- MgO(100) (clean surface), surface Mg atom (bonded to 5 O, and to I of the adsorbate; level with the adsorbate-free surface's top heavy atom; one of 2 alike) beside intact adsorbed SiH2I2, adsorbed at an areal density of 0.71/nm²: r2SCAN ΔSCF on r2SCAN+rVV10 geometries (remark: its lab check passed, but had no case like this) core-level Mg 2p3/2 binding-energy shift (relative to the substrate's own line) 0.71 eV, initial-state part of the Mg 2p3/2 shift (relative to the substrate's own line) 0.66 eV, final-state (screening) part of the Mg 2p3/2 shift (relative to the substrate's own line) 0.05 eV
- hydroxylated α-Al$_2$O$_3$(0001) (15.3 bridging OH/nm²), Mg atom (bonded to 3 C, and to 3 O of the surface) of intact adsorbed MgCp2, adsorbed at an areal density of 0.73/nm²: r2SCAN ΔSCF on r2SCAN+rVV10 geometries (remark: not checked against measurements; partly dissociated, with a bond stretched by over 18%) core-level Mg 2p3/2 binding-energy shift (relative to Mg bonded to 10 C in gaseous MgCp2) -2.84 eV, initial-state part of the Mg 2p3/2 shift (relative to Mg bonded to 10 C in gaseous MgCp2) -1.82 eV, final-state (screening) part of the Mg 2p3/2 shift (relative to Mg bonded to 10 C in gaseous MgCp2) -1.02 eV